Calculated properties

Formula  Space group  Case  Theory  Remark  Surface energy σ [J m⁻²]
ScTaCo₂Bi₂  Pmn2₁  (110) surface, 7.7 Å thick film  r²SCAN+rVV10  -  2.0
RhCo  P2/m  (001) surface, 18.9 Å thick film  DFT (PBEsol)  -  2.3
PtNi5  P-3m1  (10-10) surface, 8.9 Å film  MEAM (force field)  -  1.7
RuPt  R3̄m  (112̄0) surface, 8.1 Å thick film  r²SCAN+rVV10  doubtful: it includes the strain energy of another functional's geometry  2.8
CoAl₆Ge₂  P6̄2m  (101̄0) surface, 17.2 Å thick film  r2SCAN meta-GGA  -  0.8
Ir₂B₃  P6₃/mmc  (101̄0) surface, 8.0 Å thick film  HSE06 hybrid DFT  doubtful: it includes the strain energy of another functional's geometry  1.8
ordered In₀.₅Ga₀.₅P₀.₅Sb₀.₅  Pmm2  (100) surface, 14.7 Å thick film  r2SCAN meta-GGA  -  0.4
Pb₂CdTe₃  P3̄m1  (112̄0) surface, 11.1 Å thick film  r²SCAN+rVV10  -  0.5
Sr₂ZnPBi  P2₁/m  (010) surface, 4.5 Å thick film  PBEsol+D3(BJ)  doubtful: it includes the strain energy of another functional's geometry  0.9
NiCuAl  Cmcm  (001) surface, 9.5 Å thick film  DFT (PBEsol)  -  2.1
Y₂Pt₆Si  R3̄m  (0001) surface, 5.8 Å thick film  r2SCAN meta-GGA  -  1.1
Sc₄Rh₃Cu  P4/mmm  (110) surface, 11.2 Å thick film  BEEF-vdW  doubtful: it includes the strain energy of another functional's geometry  1.5
CaVGe₃  P6₃/mmc  (101̄0) surface, 10.6 Å thick film  r2SCAN meta-GGA  -  1.0
MgSnFeF6  C2  (100) surface, 5.3 Å film  r2SCAN meta-GGA  -  0.4
Rh₄Ni  I4/mmm  (001) surface, 18.2 Å thick film  r²SCAN+rVV10  -  3.1
Y₂ScZn  P4mm  (110) surface, 7.3 Å thick film  r²SCAN+SOC  doubtful: it includes the strain energy of another functional's geometry  1.1
YZnSn₂  P4/nmm  (100) surface, 6.5 Å thick film  HSEsol  doubtful: it includes the strain energy of another functional's geometry  1.1
Fe₂Co₃Ni₄  C2/m  (001) surface, 10.5 Å thick film  SevenNet-l3i5 (machine-learned potential)  -  2.3
FePdNi  I4mm  (100) surface, 5.2 Å film  EAM (force field)  -  1.7
η-AuSn₄  Ccce  (001) surface, 9.8 Å thick film  DFT (PBEsol)  -  0.6
HfTa₄Ir₅  P4/mmm  (110) surface, 8.1 Å thick film  HSEsol  doubtful: it includes the strain energy of another functional's geometry  3.2
CaPtAl  P4/nmm  (100) surface, 10.5 Å thick film  MS0  doubtful: it includes the strain energy of another functional's geometry  1.2
NbNi  P4/mmm  (101) surface, 13.2 Å thick film  DFT-LDA  doubtful: it includes the strain energy of another functional's geometry  2.6
Mg4Ir2GeSi  P-6m2  (11-20) surface, 8.4 Å film  PET-OMat-S (machine-learned potential)  -  1.2